amorphous SiO2 with 4.1 OH per 100 Å² of surface, reaction O-H* + Hf(NO3)4 → O-Hf(NO3)3* + HNO3, surface cell area 1.45 nm², p = 10 Pa; transition-state theory on ωB97M-V//r2SCAN+rVV10 (remark: not checked against measurements; one patch of a glass that a learned potential made; the slab has a lower form); Arrhenius activation energy for product desorption into the gas phase at 250 °C 0.59 eV; log10 k in s⁻¹ for the product desorption step at 250 °C 12.4